Simulation summary

[DFT (r2SCAN)] Li2BaI4 [I-42d]: density = 4.03 g/cm³, energy above competing phases = 32 meV/atom, cohesive energy = 3.12 eV/atom
[DFT (r2SCAN)] Pd14AlSi [P4/mmm]: density = 10.97 g/cm³, energy above competing phases = 56 meV/atom, cohesive energy = 4.38 eV/atom, states at Fermi level = 0.85 per eV per atom